First-principles data

solid C8H20Sb2 (SMILES C[CH2][Sb]([CH2]C)[Sb]([CH2]C)[CH2]C) (molecular crystal, sp. gr. P21/c, Z(primitive) = 4) was studied in rev-vdW-DF2 (remark: this method missed its lab check on differences between like compounds; probably too high, as the crystal has no thermal expansion or disorder; the crystal's bond lengths may be wrong, to judge by measurements; the crystal's vibrations may need more k-points; the crystal's structure is less sure, from a coarse mesh), where its entropy change from crystal to vapour at 298 K and a pressure of 1 bar equals 214 J/(mol K).

solid Sr(C5Me5)2(thf)2 (molecular crystal, sp. gr. C2/c, Z(primitive) = 4) was studied in rev-vdW-DF2 (remark: this method missed its lab check on differences between like compounds; probably too high, as the crystal has no thermal expansion or disorder), where its entropy change from crystal to vapour at 298 K and a pressure of 1 bar equals 267 J/(mol K).

Within rev-vdW-DF2, the sublimation Hf2(thd)2(OiPr)6(s) → Hf2(thd)2(OiPr)6(g) (molecular crystal, sp. gr. P-1, primitive cell with 1 formula unit, fully ordered model (real crystal disordered)) (remark: this method missed its lab check on differences between like compounds; probably too high, as the crystal has no thermal expansion or disorder; a very soft mode may overstate the entropy and pressure) is found to have an entropy change from crystal to vapour at 298 K and a pressure of 1 bar of 314 J/(mol K).

Within rev-vdW-DF2, the sublimation Sn3(Me)6S3(s) → Sn3(Me)6S3(g) (molecular crystal, space group P21/c, 8 formula units per primitive cell) (remark: this method missed its lab check on differences between like compounds; probably too high, as the crystal has no thermal expansion or disorder) is found to have an entropy change from crystal to vapour at 298 K and a pressure of 1 bar of 232 J/(mol K).

the solid phase of Bi(O2CCF3)3 (molecules joined by long bonds, space group P21/c, 4 formula units per primitive cell) was studied in rev-vdW-DF2 (remark: this method missed its lab check on differences between like compounds; probably too high, as the crystal has no thermal expansion or disorder; a very soft mode may overstate the entropy and pressure), where its entropy change from crystal to vapour at 298 K and a pressure of 1 bar equals 256 J/(mol K).

Within rev-vdW-DF2, solid Cr(C7H5N)2 (C7H5N has SMILES N#Cc1ccccc1) (molecular crystal, sp. gr. P21/c, Z(primitive) = 4) (remark: this method missed its lab check on differences between like compounds; probably too high, as the crystal has no thermal expansion or disorder) is found to have an entropy change from crystal to vapour at 298 K and a pressure of 1 bar of 219 J/(mol K).